Calculated properties

Within r²SCAN+rVV10, BiInTe (space group No. 62) (evaluated at temperature T = 600 K) is found to have a median vg (heat carriers, lowest-κ direction) of 0.78 km/s and a τ_median of heat carriers along the axis of smallest κ of 21 ps.